First-principles data

According to r²SCAN+SOC, Zr₂NbC (P-6m2) has a computed band gap Eg of 0.00 eV.
At the PBEsol level, YAlO₃ (yttrium monoaluminate) (Imma) (-3% uniaxial strain along [100]) (remark: without LO-TO splitting) shows a highest-frequency Γ mode without LO–TO splitting of 786 1/cm.
According to GW (G0W0@r²SCAN), ZnHfN₂ (P3m1) (+4.5% uniaxial strain along [0001], other dimensions held) has a computed minimum direct band gap of 3.055 eV.
According to TM, rock-salt GaN (Fm-3m) (-3% biaxial strain in the (111) plane, other dimensions held) has a strain-induced change in total energy of 29.47 meV/atom and an average in-plane normal stress (+ tensile, − compressive) of -18.28 GPa.
At the LDA+U level, CrGa₂Se₄ (P-3m1) shows a magnetic moment per atom of 0.55 μB per atom.
According to SevenNet-l3i5 (machine-learned potential), Sr₂LaNbO₆ (R-3) has a mean atomic volume of 15.7 Å3/atom.
According to PBEsol, In₂Ga₃As₄Sb (Cm) has a computed band gap Eg of 0.00 eV.
At the MACE-MPA-0 (machine-learned potential) level, Sc2Ga (I4/mmm) shows a GH of 31.55 GPa, a polycrystalline Young's modulus (Hill) of 81.62 GPa, an elastic stiffness c11 of 103.4 GPa, an elastic stiffness c12 of 24.27 GPa, an elastic stiffness c13 of 65.00 GPa and an elastic stiffness c33 of 95.39 GPa.
At the PBEsol+DMFT level, FeSi-type ruthenium monosilicide (-3% biaxial strain in the (111) plane) shows a maximum long-time d-shell magnetic moment in the paramagnetic phase of 0.096 Bohr magnetons and a largest instantaneous d-shell magnetic moment of 1.415 Bohr magnetons.
According to r2SCAN, B2 TiCo (Pm-3m) (+3% biaxial strain in the (110) plane) has an electronic DOS in a window of about ±0.2 eV centered on the Fermi energy of 0.593 states/eV per atom, a mean Fermi speed of 4.093 10⁵ m/s, a spin polarization P close to the Fermi level of 65.24 %, a maximum spin magnetic moment on a single atom of 1.453 Bohr magnetons, a strain-induced change in total energy of 21.36 meV/atom and an average in-plane normal stress (+ tensile, − compressive) of 8.090 GPa.
At the PBEsol level, Au₃NbSeS₂Te (Cm) shows a bulk modulus B0 of 39 GPa.
At the PBEsol level, BAl₃P₃Sb (Amm2) shows a bulk modulus B0 of 87 GPa.
At the r²SCAN+D3(BJ) level, BaTiN₂ (I-42d) shows a hole effective mass (harmonic mean over directions) of 0.697 m_0.
According to PBEsol, Ca2Pd3Zn (R-3m) has an electronic DOS in a window of about ±0.2 eV centered on the Fermi energy of 0.307 states/eV per atom, a GH of 40.20 GPa, a polycrystalline Young's modulus (Hill) of 105.8 GPa, an elastic stiffness c11 of 163.7 GPa, an elastic stiffness c12 of 61.17 GPa and an elastic stiffness c13 of 62.05 GPa.
According to AM05+U, Cu₃VS₃Se (R3m) (+0.75% uniaxial strain along [11-20]) has a mean atomic volume of 20.1 Å3/atom.
At the PET-MAD-S 1.6 (machine-learned potential) level, Nb2ZnGa5 (Cmmm) shows a bulk modulus B0 of 114 GPa.